Hf (P6_3/mmc, no. 194), niobium diffusion by exchange with a vacancy, substitutional on the Hf site, paired with V_Hf; RPBE on r²SCAN geometries (remark: not checked against measurements); activation energy for migration within the (001) plane 0.77 eV; upper-bound activation energy for migration in three dimensions 0.80 eV; energy of the highest solute–vacancy exchange transition state above the lowest-energy solute–vacancy pair 0.77 eV; binding energy of the solute–vacancy pair (positive values mean binding) 0.10 eV
AlTi2N (P6_3/mmc, no. 194), zinc diffusion by exchange with a vacancy, substitutional on the Al site, paired with V_Al; DFT (r2SCAN) (remark: not checked against measurements; activation energies built on it missed their lab check); activation energy for migration within the (001) plane 0.76 eV; energy of the highest solute–vacancy exchange transition state above the lowest-energy solute–vacancy pair 0.70 eV
Al3Ni2 (P-3m1, no. 164), iron diffusion by exchange with a vacancy, substitutional on the Al site, paired with V_Al; DFT (r2SCAN) (remark: not checked against measurements; activation energies built on it missed their lab check); activation energy for migration within the (001) plane 0.98 eV; upper-bound activation energy for migration in three dimensions 1.04 eV; energy of the highest solute–vacancy exchange transition state above the lowest-energy solute–vacancy pair 0.98 eV
Ti5Si3 (P6_3/mcm, no. 193), beryllium diffusion by exchange with a vacancy, substitutional on the Ti site, paired with V_Ti; optB86b-vdW on r²SCAN geometries (remark: not checked against measurements; an upper bound; activation energies built on it missed their lab check); migration energy along [001] 2.39 eV; upper-bound activation energy for migration in three dimensions 2.73 eV; energy of the highest solute–vacancy exchange transition state above the lowest-energy solute–vacancy pair 1.14 eV
cubic BAs (F-43m), Sb migration by the interstitial mechanism, path: the lowest for long-range travel, charge +1; DFT (r2SCAN) (remark: not checked against measurements); E_mig 3.24 eV; volume of migration, defined as +∂E_m/∂p -2.9 Å³; lowest slope of migration energy vs. tensile biaxial strain in the (001) plane among hop orientations -32 meV/%; strain derivative of the migration barrier for biaxial strain in the (001) plane (tensile positive), maximum over orientations 134 meV/%; min. dE_m/dε over orientations (uniaxial stress ∥ [110], tensile ε > 0) -108 meV/%; max. dE_m/dε over orientations (uniaxial stress ∥ [110], tensile ε > 0) 131 meV/%
HfN (Fm-3m, no. 225), chromium diffusion by exchange with a vacancy, substitutional on the Hf site, paired with V_Hf; optB86b-vdW on r²SCAN geometries (remark: not checked against measurements; activation energies built on it missed their lab check); activation energy for migration in three dimensions 3.46 eV; energy of the highest solute–vacancy exchange transition state above the lowest-energy solute–vacancy pair 1.94 eV
RhSi (Pnma, no. 62), magnesium interstitial migration, lattice parameters b < a < c; RPBE on r²SCAN geometries (remark: not checked against measurements); migration energy along [010] 0.65 eV; activation energy for migration within the (100) plane 0.92 eV; activation energy for migration in three dimensions 1.49 eV; formation energy of the highest transition state for Mg migration, referenced to bulk Mg 3.36 eV; energy of the true interstitial relative to the lowest-energy configuration, in which it occupies a host site 0.08 eV; interstitial migration energy E_m along a path that never takes a substitutional site 0.83 eV
diffusion of the Mo vacancy along the coincidence interface of tetragonal MoSi2(110) with N-terminated TiN(111), surface cell ratio 4:9, misorientation 0.1°, ε1 = 0.9% and ε2 = 0.6% in TiN; DFT (r2SCAN) (remark: this method missed its lab check; an idealized interface; not relaxed in its magnetic state); migration energy along [-111] 1.70 eV; E_m (in-plane, ⊥ [-111]) 1.70 eV; lowest-direction migration energy relative to bulk -4.20 eV; migration barrier in the easiest direction minus the bulk's, plus the segregation energy -7.22 eV
rutile GeO2 (P4_2/mnm, no. 136), zinc interstitial migration, path: the lowest for long-range travel along one line, charge +2; hybrid DFT (HSE06) (remark: not checked against measurements); E_mig 0.05 eV; volume of migration, defined as +∂E_m/∂p 0.2 Å³; dE_m/dε for in-plane biaxial strain, (001) plane (ε > 0 in tension) -2 meV/%; strain sensitivity of the diffusion (migration) barrier, ∂E_m/∂ε, uniaxial stress along [100], tension positive -1 meV/%
Ni2Si (Pnma, no. 62), gallium diffusion by exchange with a vacancy, replacing nickel, paired with a nickel vacancy, b the shortest and c the longest axis; RPBE on r²SCAN geometries (remark: not checked against measurements; activation energies built on it missed their lab check); migration energy along [010] 1.02 eV; upper-bound activation energy for migration in three dimensions 1.25 eV; energy of the highest solute–vacancy exchange transition state above the lowest-energy solute–vacancy pair 0.96 eV
AlSc (Pm-3m, no. 221), ruthenium diffusion by exchange with a vacancy, substitutional on the Al site, paired with V_Al; optB86b-vdW on r²SCAN geometries (remark: not checked against measurements; the whole cell distorts, so it may depend on the cell's size; an upper bound; activation energies built on it missed their lab check); activation energy for migration in three dimensions 2.62 eV; energy of the highest solute–vacancy exchange transition state above the lowest-energy solute–vacancy pair 2.58 eV
cubic Sc2O3, hydrogen interstitial migration, path: the lowest for long-range travel, charge -1; DFT (r2SCAN) (remark: not checked against measurements); E_mig 1.52 eV
Cu (Fm-3m, no. 225), rhodium diffusion by exchange with a vacancy, substitutional on the Cu site, paired with V_Cu; PBEsol on r²SCAN geometries (remark: not checked against measurements); activation energy for migration in three dimensions 1.29 eV; energy of the highest solute–vacancy exchange transition state above the lowest-energy solute–vacancy pair 1.29 eV; binding energy of the solute–vacancy pair (positive values mean binding) -0.01 eV
diffusion of the pair of substitutional Mo and a vacancy on Al sites along the Σ5 (310)[001] symmetric tilt grain boundary in CsCl-type IrAl; DFT-PBEsol (remark: not checked against measurements; not relaxed in its magnetic state); migration energy along [001] 2.14 eV; lowest-direction migration energy relative to bulk -1.61 eV; migration barrier in the easiest direction minus the bulk's, plus the segregation energy -3.16 eV
Al3Ru2 (I4/mmm, no. 139), silicon diffusion by exchange with a vacancy, begun from Si on an Ru site and an Ru vacancy, lowest pair configuration with Si relocated to an Al site; optB86b-vdW on r²SCAN geometries (remark: not checked against measurements; an upper bound; activation energies built on it missed their lab check); activation energy for migration within the (001) plane 3.11 eV; energy of the highest solute–vacancy exchange transition state above the lowest-energy solute–vacancy pair 2.72 eV
Ti (P6_3/mmc, no. 194), bismuth diffusion by exchange with a vacancy, substitutional on the Ti site, paired with V_Ti; optB86b-vdW on r²SCAN geometries (remark: not checked against measurements); activation energy for migration within the (001) plane 0.60 eV; upper-bound activation energy for migration in three dimensions 0.70 eV; energy of the highest solute–vacancy exchange transition state above the lowest-energy solute–vacancy pair 0.35 eV; binding energy of the solute–vacancy pair (positive values mean binding) 0.38 eV